Co3O6Ta (#146) was studied in r2SCAN+U, where its formation energy equals -1.90 eV/atom. Within HSE, Nd2O6TiV (#14) (remark: 4f levels left out) is found to have a calculated least direct gap of 1.85 eV.